Q: What does r2SCAN give for LaUO2(CN2) [Cm]?
A: The 5d orbital population per La atom (occupied states) is 1.2, the centre of gravity of the occupied La 5d states with respect to the top of the valence band is -5.97 eV, the 4f orbital population per La atom (occupied states) is 0.2, the centre of gravity of the occupied La 4f states with respect to the top of the valence band is -4.87 eV, the 6d orbital population per U atom (occupied states) is 1.3 and the centre of gravity of the occupied U 6d states with respect to the top of the valence band is -5.97 eV.

Task: estimate the r2SCAN result for tetragonal Fe3B [I-4].
Answer: 3d orbital population per Fe atom (occupied states) 6.7, band center ε_3d − EF of occupied Fe states -2.86 eV, 2p orbital population per B atom (occupied states) 2.9 and band center ε_2p − EF of occupied B states -4.41 eV

Q: What does r2SCAN give for Y3Co3Ga8 [Immm]?
A: The 4d orbital population per Y atom (occupied states) is 2.2, the band center ε_4d − EF of occupied Y states is -2.59 eV, the 3d orbital population per Co atom (occupied states) is 7.8, the band center ε_3d − EF of occupied Co states is -2.27 eV, the 4s orbital population per Ga atom (occupied states) is 1.0 and the band center ε_4s − EF of occupied Ga states is -7.06 eV.

Q: What does r2SCAN+rVV10 give for HgBe2In2Cl6 [P-1]?
A: The 5d orbital population per Hg atom (occupied states) is 10, the centre of gravity of the occupied Hg 5d states with respect to the top of the valence band is -5.46 eV, the 5s orbital population per In atom (occupied states) is 1.8, the centre of gravity of the occupied In 5s states with respect to the top of the valence band is -2.86 eV, the 5p orbital population per In atom (occupied states) is 1.0 and the 3p orbital population per Cl atom (occupied states) is 5.4.

Task: estimate the r2SCAN result for Ni5AuGa4 [P4/mmm].
Answer: 4p orbital population per Ga atom (occupied states) 2.4 and band center ε_4p − EF of occupied Ga states -4.74 eV

Q: What does r2SCAN give for La2Ga6Sn [P-3m1]?
A: The 4p orbital population per Ga atom (occupied states) is 2.0, the band center ε_4p − EF of occupied Ga states is -3.40 eV, the 5s orbital population per Sn atom (occupied states) is 1.2, the band center ε_5s − EF of occupied Sn states is -7.88 eV, the 5p orbital population per Sn atom (occupied states) is 2.4 and the band center ε_5p − EF of occupied Sn states is -3.72 eV.

Q: What does r2SCAN+rVV10 give for Ba2(C2O4)2·7H2O [C2/c]?
A: The 2p orbital population per O atom (occupied states) is 4.9 and the centre of gravity of the occupied O 2p states with respect to the top of the valence band is -3.29 eV.

Task: estimate the r2SCAN+U result for libethenite-type Co2(PO4)(OH).
Answer: 3d orbital population per Co atom (occupied states) 7.2, centre of gravity of the occupied Co 3d states with respect to the top of the valence band -2.60 eV, 1s orbital population per H atom (occupied states) 0.3, centre of gravity of the occupied H 1s states with respect to the top of the valence band -6.62 eV, 3p orbital population per P atom (occupied states) 1.0 and centre of gravity of the occupied P 3p states with respect to the top of the valence band -6.29 eV

Q: What does r2SCAN+rVV10 give for RbLuMgS3 [Cmcm]?
A: The 4p orbital population per Rb atom (occupied states) is 6.0, the centre of gravity of the occupied Rb 4p states with respect to the top of the valence band is -9.96 eV, the 5d orbital population per Lu atom (occupied states) is 1.9, the 4f orbital population per Lu atom (occupied states) is 14, the centre of gravity of the occupied Lu 4f states with respect to the top of the valence band is -3.57 eV and the 3p orbital population per S atom (occupied states) is 5.1.

Q: What does r2SCAN+rVV10 give for SrLa2InN [P4/mmm]?
A: The 5p orbital population per In atom (occupied states) is 2.7, the band center ε_5p − EF of occupied In states is -0.78 eV, the 2p orbital population per N atom (occupied states) is 4.1 and the band center ε_2p − EF of occupied N states is -2.63 eV.

Task: estimate the r2SCAN result for Hf3Ni3PdAs4 [Pm].
Answer: 5d orbital population per Hf atom (occupied states) 3.1, band center ε_5d − EF of occupied Hf states -3.37 eV, 3d orbital population per Ni atom (occupied states) 8.9, band center ε_3d − EF of occupied Ni states -2.32 eV, 4d orbital population per Pd atom (occupied states) 9.1 and band center ε_4d − EF of occupied Pd states -4.10 eV

Q: What does r2SCAN give for Li2DyYS4 [P2/m]?
A: The 5d orbital population per Dy atom (occupied states) is 1.8, the 4d orbital population per Y atom (occupied states) is 1.8, the 3p orbital population per S atom (occupied states) is 4.9 and the centre of gravity of the occupied S 3p states with respect to the top of the valence band is -1.77 eV.

Q: What does r2SCAN give for K3BaCu7S6 [C2/m]?
A: The 3p orbital population per S atom (occupied states) is 5.1 and the centre of gravity of the occupied S 3p states with respect to the top of the valence band is -3.54 eV.

Q: What does r2SCAN give for FrNb3O8 [Cmcm]?
A: The 4d orbital population per Nb atom (occupied states) is 2.5, the centre of gravity of the occupied Nb 4d states with respect to the top of the valence band is -3.24 eV, the 2p orbital population per O atom (occupied states) is 4.8 and the centre of gravity of the occupied O 2p states with respect to the top of the valence band is -2.04 eV.

Task: estimate the r2SCAN result for Y2Pt3ZnGe4 [P-4m2].
Answer: 4d orbital population per Y atom (occupied states) 2.1, band center ε_4d − EF of occupied Y states -2.72 eV, 5d orbital population per Pt atom (occupied states) 9.0, band center ε_5d − EF of occupied Pt states -4.06 eV, 3d orbital population per Zn atom (occupied states) 9.9 and band center ε_3d − EF of occupied Zn states -7.77 eV

Q: What does r2SCAN+U+rVV10 give for RbK2MnBr6 [P21/c]?
A: The 4p orbital population per Rb atom (occupied states) is 6.0, the centre of gravity of the occupied Rb 4p states with respect to the top of the valence band is -9.59 eV, the 3p orbital population per K atom (occupied states) is 6.0, the centre of gravity of the occupied K 3p states with respect to the top of the valence band is -12.16 eV, the 3d orbital population per Mn atom (occupied states) is 5.1 and the centre of gravity of the occupied Mn 3d states with respect to the top of the valence band is -3.83 eV.

Q: What does r2SCAN give for SrIr2Ga2 [Fddd]?
A: The 5d orbital population per Ir atom (occupied states) is 8.2, the band center ε_5d − EF of occupied Ir states is -2.43 eV, the 4s orbital population per Ga atom (occupied states) is 1.3, the band center ε_4s − EF of occupied Ga states is -6.80 eV, the 4p orbital population per Ga atom (occupied states) is 2.3 and the band center ε_4p − EF of occupied Ga states is -3.05 eV.

Q: What does r2SCAN+rVV10 give for C15H11N3O4S [P21]?
A: The 2p orbital population per N atom (occupied states) is 3.1, the centre of gravity of the occupied N 2p states with respect to the top of the valence band is -5.50 eV, the 3p orbital population per S atom (occupied states) is 1.5 and the centre of gravity of the occupied S 3p states with respect to the top of the valence band is -7.79 eV.

Task: estimate the r2SCAN+rVV10 result for BaAsSe2F [P-1].
Answer: 4p orbital population per Se atom (occupied states) 4.6, centre of gravity of the occupied Se 4p states with respect to the top of the valence band -1.74 eV, 2p orbital population per F atom (occupied states) 5.8 and centre of gravity of the occupied F 2p states with respect to the top of the valence band -4.11 eV

Q: What does r2SCAN+rVV10 give for C12H5Cl2F4Hg2NO2 [P21]?
A: The 2p orbital population per N atom (occupied states) is 1.9, the centre of gravity of the occupied N 2p states with respect to the top of the valence band is -7.55 eV, the 1s orbital population per H atom (occupied states) is 0.7, the centre of gravity of the occupied H 1s states with respect to the top of the valence band is -5.35 eV, the 5d orbital population per Hg atom (occupied states) is 9.8 and the centre of gravity of the occupied Hg 5d states with respect to the top of the valence band is -5.37 eV.

Task: estimate the r2SCAN result for Cs2Pd(SeO3)2 [C2/m].
Answer: 2p orbital population per O atom (occupied states) 4.9 and centre of gravity of the occupied O 2p states with respect to the top of the valence band -3.26 eV

Q: What does r2SCAN give for La4PtZn3 [P4/mmm]?
A: The 5d orbital population per La atom (occupied states) is 2.5, the band center ε_5d − EF of occupied La states is -1.83 eV, the 4f orbital population per La atom (occupied states) is 0.2, the band center ε_4f − EF of occupied La states is -1.38 eV, the 5d orbital population per Pt atom (occupied states) is 8.9 and the band center ε_5d − EF of occupied Pt states is -3.24 eV.

Q: What does r2SCAN give for Ta4IrC2 [Cmcm]?
A: The 5d orbital population per Ta atom (occupied states) is 3.8, the band center ε_5d − EF of occupied Ta states is -3.65 eV, the 5d orbital population per Ir atom (occupied states) is 7.8, the band center ε_5d − EF of occupied Ir states is -3.85 eV, the 2p orbital population per C atom (occupied states) is 3.4 and the band center ε_2p − EF of occupied C states is -4.86 eV.

Task: estimate the r2SCAN+rVV10 result for C12H8N2O4S3 [P21212].
Answer: 2p orbital population per N atom (occupied states) 1.8, centre of gravity of the occupied N 2p states with respect to the top of the valence band -8.05 eV, 3p orbital population per S atom (occupied states) 3.8 and centre of gravity of the occupied S 3p states with respect to the top of the valence band -2.85 eV